fluorinated m-HfO2(001) with 7.6 bridging F/nm², surface Hf atom (bonded to 5 O and F, and to 2 F of the adsorbate; 1.4 Å below the adsorbate-free surface's top heavy atom) beside reacted F2 (split into 2 × F (on Hf)), adsorbed at an areal density of 0.95/nm² / PBEsol ΔSCF on r2SCAN+rVV10 geometries (remark: its lab check passed, but had no case like this; one of several forms of this termination; the surface is metastable, as it has a lower form; other products may be lower; less sure for a transition metal in a compound) / core-level Hf 4f7/2 binding-energy shift (relative to the substrate's own line) 0.18 eV
α-Al2O3 (R-3c), Mo on Al's site, charge -1, spin 1, about C3 symmetry, nucleus: O with 4 Al at 1.85 to 1.98 Å, 3.8 Å from the atom with the most spin, mean of 3 alike / DFT-HSE06 / principal ¹⁷O hyperfine value (smallest in size) -0.73 MHz / principal ¹⁷O hyperfine value (middle in size) -0.75 MHz / principal ¹⁷O hyperfine value (largest in size) -1.41 MHz / core-polarization part of the isotropic ¹⁷O hyperfine coupling 0.02 MHz
transition state for aqueous cleavage of the Ti-O bond in the Ti(OH)3-OTi(OH)3 cluster model of TiO2 by OH⁻, 4 further explicit waters, etchant at 1 mol/L, hydrolysis; at this point: Ti-O breaks / ωB97M-V/SMD//B3LYP-D4 / Ti-O Wiberg bond order (bond to the leaving group) 0.05 / intrinsic atomic orbital charge on the central Ti 1.49 e / intrinsic atomic orbital charge on the leaving O -0.85 e
Ge (germanium), divacancy (V2) (V_Ge–V_Ge), net magnetization 1 μB (q = -1), 2 μB (q = -2) / DFT-HSE06 (remark: the spin is unsure; a lower electronic state was found; less sure for a partly filled level; depends on the cell's size) / transition level above valence band (-1/-2) 0.32 eV / transition level below conduction band (-1/-2) 0.48 eV